Simulation summary

At the GGA-PBE level, TiTaCo3Al3 [Pmm2] shows a near-Fermi-level density of states (DOS, window half-width ≈ 0.2 eV) of 0.909 states/eV per atom.